First-principles data

Ti3ZrN2 (#74) by GGA-PBEsol → atomic volume 13.0 Å³ per atom